DFT results

With r2SCAN+rVV10, we obtain for C8H24Cl2N2Si4 in #14 a ⟨q_Bader⟩(N) of -2.39 e, a ⟨q_Bader⟩(H) of 0.03 e, a ⟨q_Bader⟩(Si) of 3.04 e, a ⟨q_Bader⟩(C) of -0.82 e and a ⟨q_Bader⟩(Cl) of -0.80 e.
With r2SCAN meta-GGA, we obtain for Mn6Ga5 in P63/mmc a ⟨q_Bader⟩(Mn) of 0.34 e and a ⟨q_Bader⟩(Ga) of -0.41 e.
With r2SCAN meta-GGA, we obtain for Cs4H4Te2O10·10H2O in #2 a ⟨q_Bader⟩(Cs) of 0.90 e, a ⟨q_Bader⟩(H) of 0.62 e, a ⟨q_Bader⟩(Te) of 3.39 e and a ⟨q_Bader⟩(O) of -1.26 e.
With r2SCAN+rVV10, we obtain for Ba3PTe in P21/m a ⟨q_Bader⟩(Ba) of 1.14 e, a ⟨q_Bader⟩(P) of -1.92 e and a ⟨q_Bader⟩(Te) of -1.50 e.
With r2SCAN meta-GGA, we obtain for YPdSi in #59 a ⟨q_Bader⟩(Y) of 1.73 e, a ⟨q_Bader⟩(Pd) of -1.17 e and a ⟨q_Bader⟩(Si) of -0.56 e.
With r2SCAN meta-GGA, we obtain for Sc8Ge3PS4 in #166 a ⟨q_Bader⟩(Sc) of 1.65 e, a ⟨q_Bader⟩(Ge) of -1.81 e, a ⟨q_Bader⟩(P) of -1.82 e and a ⟨q_Bader⟩(S) of -1.49 e.
Calculations on C8H7CuF3N4O4S in #9 with r2SCAN+rVV10 yield a ⟨q_Bader⟩(Cu) of 1.21 e, a ⟨q_Bader⟩(C) of 0.68 e, a ⟨q_Bader⟩(O) of -1.34 e, a ⟨q_Bader⟩(N) of -1.07 e, a ⟨q_Bader⟩(H) of 0.22 e and a ⟨q_Bader⟩(S) of 3.49 e.
With r2SCAN meta-GGA, we obtain for LaAu4Al8Si in #139 a ⟨q_Bader⟩(La) of 1.52 e, a ⟨q_Bader⟩(Au) of -3.51 e, a ⟨q_Bader⟩(Al) of 1.81 e and a ⟨q_Bader⟩(Si) of -1.95 e.
With r2SCAN+U, we obtain for TlBa2Cu2CmO7 in Pmm2 a ⟨q_Bader⟩(Tl) of 1.36 e, a ⟨q_Bader⟩(Ba) of 1.56 e, a ⟨q_Bader⟩(Cu) of 1.09 e, a mean net Bader charge per curium atom of 2.11 e and a ⟨q_Bader⟩(O) of -1.25 e.
With r2SCAN meta-GGA, we obtain for Mg2AgAuGa in P21/m a ⟨q_Bader⟩(Mg) of 1.57 e, a ⟨q_Bader⟩(Ag) of -1.10 e, a ⟨q_Bader⟩(Au) of -2.03 e and a ⟨q_Bader⟩(Ga) of 0.00 e.
With r2SCAN meta-GGA, we obtain for Sc3MnC4 in Immm a ⟨q_Bader⟩(Sc) of 1.65 e, a ⟨q_Bader⟩(Mn) of 0.51 e and a ⟨q_Bader⟩(C) of -1.37 e.
Calculations on C18H17NO2S in P21 with r2SCAN+rVV10 yield a ⟨q_Bader⟩(C) of 0.12 e, a ⟨q_Bader⟩(H) of 0.08 e, a ⟨q_Bader⟩(O) of -1.19 e, a ⟨q_Bader⟩(N) of -1.30 e and a ⟨q_Bader⟩(S) of 0.07 e.
With r2SCAN meta-GGA, we obtain for Y4RhSe3 in #65 a ⟨q_Bader⟩(Y) of 1.73 e, a ⟨q_Bader⟩(Rh) of -2.34 e and a ⟨q_Bader⟩(Se) of -1.53 e.
With r2SCAN meta-GGA, we obtain for NbPdGa2 in #123 a ⟨q_Bader⟩(Nb) of 0.60 e, a ⟨q_Bader⟩(Pd) of -0.59 e and a ⟨q_Bader⟩(Ga) of -0.01 e.
Calculations on NbV5Mo4 in #123 with r2SCAN meta-GGA yield a ⟨q_Bader⟩(Nb) of -0.08 e, a ⟨q_Bader⟩(V) of 0.55 e and a ⟨q_Bader⟩(Mo) of -0.67 e.
With r2SCAN meta-GGA, we obtain for Ba4GeSb in #15 a ⟨q_Bader⟩(Ba) of 0.98 e, a ⟨q_Bader⟩(Ge) of -1.94 e and a ⟨q_Bader⟩(Sb) of -2.00 e.